Crystal; Theory; Remark; Result
ZnWO4(110) [P2/c]/LiCoO2(0001) [R-3m] heterostructure; r2SCAN+rVV10 with HSE06 band edges; -; "valence band lineup (ZnWO4 measured from LiCoO2) -1.30 eV; conduction band lineup (ZnWO4 measured from LiCoO2) -1.20 eV"
Na2PtO2(011) [Immm]/CaSnF6(11-20) [R-3] heterostructure, fit 2; r2SCAN+rVV10 with HSE06 band edges; -; "valence band lineup (Na2PtO2 measured from CaSnF6) 6.77 eV; conduction band lineup (Na2PtO2 measured from CaSnF6) 1.99 eV"
Zn(10-10)/1L-α-In2Se3 (octahedral In down); r2SCAN+rVV10 with HSE06 band edges; this method failed a lab check: a barrier's change between two contacts, against spectra; "n-type SBH -0.543 eV; p-type SBH 2.08 eV"
RuAl(110)/1L-HfS2; r2SCAN+rVV10; the sheet didn't stay whole; "rigid work of separation 1.87 J m-2; sheet-to-surface distance 2.10 Å; WF of the contact 4.82 eV; VL shift on addition of the two-dimensional layer 0.236 eV"
BaTe(100) [Fm-3m]/Si(100) [Fd-3m] heterostructure; r2SCAN+rVV10 with HSE06 band edges; -; "valence band lineup (BaTe measured from Si) -0.841 eV; conduction band lineup (BaTe measured from Si) 0.0873 eV"
KMgF3(100) [Pm-3m]/BN(100) [F-43m] stack; r2SCAN+rVV10; -; "work of interfacial separation 1.22 J m-2; d_min (film–substrate) 1.42 Å; interface dipole potential -1.79 eV"
NdGa2(10-11) [P6/mmm]/LiO(10-10) [P63/mmc] Schottky contact; r2SCAN+rVV10 with HSE06 band edges; "this method failed a lab check: a barrier's change between two metals on one substrate; 4f levels left out"; "n-type SBH 1.84 eV; p-type SBH 2.52 eV"
SrSb2O6(10-11) [P-31m]/BaF2(110) [Fm-3m] stack; r2SCAN+rVV10; -; "work of interfacial separation 0.615 J m-2; d_min (film–substrate) 2.00 Å; interface dipole potential 1.95 eV"
R-3m PdCoO2(0001) on Fm-3m Cs2PtCl6(110), fit 2; r2SCAN+rVV10; this method failed a lab check: work of separation; work of interfacial separation 1.51 J m-2
RbSmS2(10-14) [R-3m]/CdZnTe2(112) [P-4m2] [zincblende (110)] stack; r2SCAN+rVV10; -; "work of interfacial separation 0.415 J m-2; d_min (film–substrate) 2.58 Å; interface dipole potential -1.09 eV"
Rh(100) [Fm-3m]/Ba2SnO4(001) [I4/mmm] stack; r2SCAN+rVV10; -; "d_min (film–substrate) 2.04 Å; interface dipole potential 2.96 eV"
Ir(111) in contact with LaInO3(001); r2SCAN+rVV10; this method failed a lab check: a work of adhesion's change between two substrates; "work of separation (WoS) 1.99 J m-2; work of adhesion (capped at twice the metal surface energy) 1.99 J m-2; θ_c 108 °"
ScN(100) [Fm-3m]/InGaN2(010) [Pmc21] [wurtzite (10-10)] stack; r2SCAN+rVV10; -; "work of interfacial separation 1.40 J m-2; d_min (film–substrate) 2.20 Å; interface dipole potential -0.635 eV"
Cu(111) in contact with WO3(001); r2SCAN+rVV10; -; separation between the metal and substrate slabs 1.47 Å
Na(110) [Im-3m]/Ir3Ge7(110) [Im-3m] stack; r2SCAN+rVV10; -; "work of interfacial separation 1.54 J m-2; d_min (film–substrate) 2.89 Å; contact potential -1.99 eV"
MoS2(0001) [P63/mmc]/Al4C3(0001) [R-3m] heterostructure, fit 2; r2SCAN+rVV10 with HSE06 band edges; -; "valence band lineup (MoS2 measured from Al4C3) -0.204 eV; conduction band lineup (MoS2 measured from Al4C3) -0.900 eV"